DFT results

Compound, Symmetry, System, Functional, Remark, Result
SnSb₂Te₄, "R3̄m, no. 166", "two-dimensional structure, 1 layer", TPSS, -, CBM depth below vacuum 4.21 eV
Co₄Pd₃, -, "(100) slab, about 10 Å thick ({211} on the underlying cubic axes), with Pt for the outermost Pd", GGA-PBEsol, -, work function φ 5.28 eV
vacancy-ordered double perovskite K2PtBr6, Fm-3m, "Te substituting for Br, 1 in 24", GGA-PBE, doubtful: it includes the strain energy of another functional's geometry, substitutional energy 1.91 eV
Na₂Be₂O₃, "P2₁/c, no. 14", "Ag dopant on a Na site (AgNa), 1 in 8", r²SCAN+rVV10, doubtful: it includes the strain energy of another functional's geometry, substitutional energy 3.03 eV
TaNb₂W₄Al, "P4/mmm, no. 123", "neutral W antisite on the Al site (WAl), 32-atom cell, from the pure elements", r²SCAN, -, ΔEf -0.98 eV
Sn₂PtSe₆, "P3̄m1, no. 164", "Al dopant on a Sn site (AlSn), 1 in 8", PBE+D3(BJ), -, cell parameter a 3.814 Å; lattice parameter c 16.39 Å; average nearest-neighbor distance at the 6-coordinate dopant site 2.598 Å; relative change in volume per atom -2.352 %
KTaO3, Pm-3m, "neutral Ta vacancy, 35-atom cell, from the pure elements", r²SCAN, -, ΔEf 19.60 eV
B2NP, R3m, "(11-20) surface, 8.7 Å film", r²SCAN, -, VBM depth below vacuum 4.95 eV
ordered Sn₀.₂Si₀.₈C, "P3m1, no. 156", "P dopant on a C site (PC) (site 3 of 5), 1 in 15", HSEsol, -, calculated maximum gap around the Fermi energy 1.241 eV; calculated HOMO-LUMO energy gap ΔEHL 0.000 eV
GeSi7, Cmm2, "(010) surface, 14.2 Å film, hydrogen-capped", DFT-LDA, -, CBM depth below vacuum 4.16 eV
InScNP, R3m, "(11-20) surface, 5.6 Å film", GGA-PBEsol, -, VBM depth below vacuum 4.86 eV
VOF, R-3m, "Ti substituting for V, 1 in 8", PBEsol+U, -, total magnetic moment per cell 15 μB; maximum local spin moment 1.975 μB